First-principles data

[LDA] NiAgCo2 [P4/mmm]: net magnetization = 1.0 Bohr magnetons per atom
[mBJ] GaAl2B2As5 [Imm2], -3% [100] uniaxial strain, lateral dimensions fixed: me* = 0.39 m0
[EAM (force field)] Mg6AuAg [P4/mmm]: Hill shear modulus = 20.09 GPa, Young's modulus E in the Hill approximation = 53.44 GPa, C11 = 65.07 GPa, C12 = 45.80 GPa, C13 = 46.04 GPa, C33 = 64.85 GPa
[GW (G0W0@PBE)] InGaAl2Sb4 [P-4m2]: calculated E_gap = 0.8 eV
[vdW-DF] MnSe [R-3m], +2% biaxial strain in the (0001) plane: calculated E_gap = 0.9 eV; vs measured: unstrained MnSe (NaCl type, Fm-3m): band gap = 2.5 eV
[PET-MAD-S 1.6 (machine-learned potential)] W5Mo2 [I4/mmm], -1.2% biaxial strain in the (001) plane: E(ε) − E(0) = 5.830 meV per atom, mean biaxial stress (tension positive) = -4.991 GPa
[PBEsol] GaAl11 [Amm2]: longest center-to-vertex distance in the Al coordination polyhedron = 2.869 Å
[PBE+U] Na2Ti8CrO19 [C2/m]: volume = 12 Å3/atom
[PBE] LiAg2Al [Fm-3m]: C44 = 55.68 GPa, Hill-averaged Poisson ratio = 0.301, polycrystalline P-wave velocity = 4.286 km/s, transverse acoustic velocity vT in polycrystalline form = 2.285 km/s, elastic-constant Debye temperature TD = 301.8 K
[vdW-DF-cx] WMoS6 [P4mm] (remark: doubtful: it relaxed to a cell whose proportions differ from the given one's by over 8%): frequency of the lowest Γ-point optical mode (negative values denote imaginary frequencies) = -96.69 cm-1
[mBJ] SnZr3O8 [Amm2], on the lattice of CeZr3O8: calculated E_gap = 4.3 eV
[CHGNet 0.3.0 (machine-learned potential)] diamond-cubic Ge [Fd-3m]: bulk modulus = 59 GPa; vs measured: bulk modulus = 77.2 GPa (diamond, 298 K)
[PBEsol] MgHg2ZnSe4 [Pmm2] (remark: without LO-TO splitting): highest phonon wavenumber at q = 0 (without LO–TO splitting) = 298 cm-1
[optB88-vdW] SnZnO2 [P4mm]: volume = 17 Å3/atom
[r2SCAN+rVV10] lithium calcium silicate (Li2CaSiO4) [I-42m] (remark: doubtful: it includes the strain energy of another functional's geometry): formation energy = -3.0 eV per atom
[MACE-MPA-0 (machine-learned potential)] Al2InGaO6 [P-3m1]: C44 = 118.6 GPa, Hill-averaged Poisson ratio = 0.295, polycrystalline P-wave velocity = 7.626 km/s, transverse acoustic velocity vT in polycrystalline form = 4.114 km/s, elastic-constant Debye temperature TD = 623.7 K